First-principles data

We ran r²SCAN+D3(BJ) on neutral V_Ti in trigonal BaAl₂Ti₂O₈ in P3̄, trigonal (26-atom cell) and found that its calculated largest eigenvalue gap in the neighborhood of the Fermi level is 2.712 eV and its calculated electronic gap between occupied and empty levels is 0.000 eV.
When Sb substituting for Nb in Li2NbO3 in C2/m (1 in 6) is calculated with HSE, the calculated largest eigenvalue gap in the neighborhood of the Fermi level is 2.311 eV and the calculated electronic gap between occupied and empty levels is 1.907 eV.
When a neutral Al vacancy (site 2 of 3) in YGaAl6N8 in P-42m (32-atom cell) is calculated with OFR2, the calculated largest eigenvalue gap in the neighborhood of the Fermi level is 1.726 eV and the calculated electronic gap between occupied and empty levels is 0.000 eV.
When P_Se (site 1 of 3) in triclinic Rb₂Sb₂SSe₃ in P1, triclinic (1 in 12) is calculated with LDA, the calculated largest eigenvalue gap in the neighborhood of the Fermi level is 1.043 eV and the calculated electronic gap between occupied and empty levels is 0.224 eV.
When Rb2NaHoF6 in I4/m is calculated with PBEsol0, the calculated largest eigenvalue gap in the neighborhood of the Fermi level is 8.005 eV, the calculated electronic gap between occupied and empty levels is 8.005 eV and the maximum spin magnetic moment on a single atom is 3.931 μ_B.
We ran HSE on Li2MgZrSe4 in P2/m and found that its calculated largest eigenvalue gap in the neighborhood of the Fermi level is 1.302 eV and its calculated electronic gap between occupied and empty levels is 1.302 eV.
In experiments on BaTiO3 (P4mm), the band gap is 3.3 eV (n-type). We ran HSE on Si substituting for Ti in rhombohedral BaTiO3 in R3m (25% Si) and found that its calculated largest eigenvalue gap in the neighborhood of the Fermi level is 4.606 eV and its calculated electronic gap between occupied and empty levels is 4.606 eV.
When undoped CdSnO3 (ilmenite, R-3) is measured, the band gap is 3.07 eV. We ran MVS on Ag_Sn in ilmenite cadmium metastannate (12.5% Ag) (remark: doubtful) and found that its calculated largest eigenvalue gap in the neighborhood of the Fermi level is 0.869 eV.